{"formula": "Sc₅Bi₃SbTe", "sg": "Cm", "xc": "GAM", "DOS near E_F (about ±0.4 eV) [states/eV per atom]": 0.376}
{"formula": "La₃Cu", "sg": "Pnma", "xc": "BEEF-vdW", "DOS near E_F (about ±0.4 eV) [states/eV per atom]": 1.413}
{"formula": "LaYAgZn", "sg": "F4̄3m", "case": "Ni_Ag, 1 out of 8", "xc": "HSE06", "DOS near E_F (about ±0.4 eV) [states/eV per atom]": 0.707}
{"formula": "MnPtNi2", "sg": "I-4m2", "xc": "r2SCAN", "DOS near E_F (about ±0.4 eV) [states/eV per atom]": 0.909, "spin polarisation in the vicinity of the Fermi level [%]": -51.86, "maximum local spin moment [μB]": 3.850}
{"formula": "Pb₂HgSnSe₄", "sg": "P2/m", "xc": "PBEsol", "DOS near E_F (about ±0.4 eV) [states/eV per atom]": 0.210}
{"formula": "Ca₂MgCu₄", "sg": "I4/mcm", "xc": "PBEsol", "DOS near E_F (about ±0.4 eV) [states/eV per atom]": 0.465}
{"formula": "ScTi₂InC", "sg": "P4/mmm", "xc": "r2SCAN+SOC", "DOS near E_F (about ±0.4 eV) [states/eV per atom]": 0.651}
{"formula": "Cr₂As", "sg": "P4/nmm", "case": "Mo_Cr (9-fold site), 1 out of 16", "xc": "r2SCAN", "remark": "doubtful", "DOS near E_F (about ±0.4 eV) [states/eV per atom]": 0.555, "spin polarisation in the vicinity of the Fermi level [%]": -7.65, "total magnetization of the cell [μB]": 2.805, "maximum local spin moment [μB]": 3.327}
{"formula": "Hf₄PtSe₆Te₄", "sg": "P3m1", "case": "P_Te (site 4 of 4), dopant: P, 25%", "xc": "rVV10", "DOS near E_F (about ±0.4 eV) [states/eV per atom]": 0.312}
{"formula": "Au₅Ag", "sg": "P4/mmm", "xc": "HSE03", "DOS near E_F (about ±0.4 eV) [states/eV per atom]": 0.252}
{"formula": "MgY₂Zn₃", "sg": "P3̄m1", "case": "La_Y (site 3 of 3), 1 out of 12", "xc": "r2SCAN+D3(BJ)-ATM", "DOS near E_F (about ±0.4 eV) [states/eV per atom]": 0.472}
{"formula": "Hf₄TiCrC₄", "sg": "C2/m", "case": "neutral v_C (next to 1 Cr, 3 Hf and 2 Ti), cell size N_atoms = 30", "xc": "AM05", "DOS near E_F (about ±0.4 eV) [states/eV per atom]": 0.663}
{"formula": "Sc₉ZrAl₂", "sg": "P4/mmm", "case": "Ge_Al, 1 out of 4", "xc": "LDA", "DOS near E_F (about ±0.4 eV) [states/eV per atom]": 1.362}
{"formula": "PdAgTl2Cl6", "sg": "Fm-3m", "case": "neutral Ag vacancy, 40-atom cell", "xc": "PBEsol", "remark": "doubtful", "DOS near E_F (about ±0.4 eV) [states/eV per atom]": 0.204}
{"formula": "HfZrCN", "sg": "I4̄m2", "case": "neutral v_Hf (next to 4 C and 2 N), cell size N_atoms = 32", "xc": "PBEsol", "DOS near E_F (about ±0.4 eV) [states/eV per atom]": 0.247}
{"formula": "CeS₂", "sg": "P4/nmm", "case": "P_S (8-fold site), 1 out of 16", "xc": "MGGAC", "DOS near E_F (about ±0.4 eV) [states/eV per atom]": 0.460, "spin polarisation in the vicinity of the Fermi level [%]": 69.01, "maximum local spin moment [μB]": 0.824}
{"formula": "Ti5Rh4Pd", "sg": "P4/mmm", "xc": "r2SCAN+D3(BJ)", "DOS near E_F (about ±0.4 eV) [states/eV per atom]": 1.076}
{"formula": "Sc2Ir3Rh3B4", "sg": "P2/m", "xc": "r2SCAN+rVV10", "DOS near E_F (about ±0.4 eV) [states/eV per atom]": 0.377}
{"formula": "TaW₂MoAs₆", "sg": "Cm", "xc": "r2SCAN+SOC", "DOS near E_F (about ±0.4 eV) [states/eV per atom]": 0.386}
{"formula": "BaNbNiAs2", "sg": "I-4m2", "case": "P substituting for As, 1 in 10", "xc": "PBEsol", "DOS near E_F (about ±0.4 eV) [states/eV per atom]": 0.717}
{"formula": "In₂CuAu₃Sn₃", "sg": "P3m1", "xc": "vdW-DF-cx", "DOS near E_F (about ±0.4 eV) [states/eV per atom]": 0.353}
{"formula": "Zr₃S", "sg": "Cmcm", "case": "Cl_S, 1 out of 6", "xc": "HSE06", "DOS near E_F (about ±0.4 eV) [states/eV per atom]": 0.509}
{"formula": "Mg3Pd2Ag3", "sg": "P-62m", "case": "neutral Ag vacancy, 24-atom cell", "xc": "optB88-vdW", "DOS near E_F (about ±0.4 eV) [states/eV per atom]": 0.319}
{"formula": "CuMnRhSe₄", "sg": "Imma", "xc": "PBEsol", "remark": "not the ground state", "DOS near E_F (about ±0.4 eV) [states/eV per atom]": 0.476, "spin polarisation in the vicinity of the Fermi level [%]": -10.00, "maximum local spin moment [μB]": 2.806}
{"formula": "Mg₃Zn₂Sn", "sg": "P4/mmm", "case": "neutral Zn_Sn, cell size N_atoms = 54", "xc": "HSEsol", "DOS near E_F (about ±0.4 eV) [states/eV per atom]": 0.306}
{"formula": "Sr₂RuZnO₆", "sg": "C2/m", "case": "Al_Zn, 1 out of 4", "xc": "r2SCAN", "DOS near E_F (about ±0.4 eV) [states/eV per atom]": 0.292, "spin polarisation in the vicinity of the Fermi level [%]": 95.06, "total magnetization of the cell [μB]": 9, "maximum local spin moment [μB]": 1.351}
{"formula": "Mg₄IrZn", "sg": "I4/m", "case": "Au_Ir, 1 out of 10", "xc": "PBEsol", "DOS near E_F (about ±0.4 eV) [states/eV per atom]": 0.419}
{"formula": "TiMo₆Al", "sg": "C2/m", "case": "neutral v_Mo (next to 2 Al, 4 Mo and 2 Ti), cell size N_atoms = 24", "xc": "PBEsol", "DOS near E_F (about ±0.4 eV) [states/eV per atom]": 0.771}
{"formula": "Ca₂RhPdN", "sg": "P4/mmm", "case": "C_N, 1 out of 6", "xc": "PBEsol", "DOS near E_F (about ±0.4 eV) [states/eV per atom]": 0.439}
{"formula": "YSc₂Pd₄Zn", "sg": "R3̄m", "xc": "HSE06", "DOS near E_F (about ±0.4 eV) [states/eV per atom]": 0.498}
{"formula": "LaCu₂BiO₂Te₂", "sg": "P4mm", "case": "neutral v_Te (site 2 of 2), cell size N_atoms = 32", "xc": "PBEsol", "remark": "doubtful: the average over energy may be far from the value at the Fermi level itself, and can even change the other way", "DOS near E_F (about ±0.4 eV) [states/eV per atom]": 0.080}
{"formula": "Mg2Rh4SnGe", "sg": "P4/mmm", "case": "neutral Mg-on-Sn antisite, 32-atom cell", "xc": "r2SCAN", "DOS near E_F (about ±0.4 eV) [states/eV per atom]": 0.270}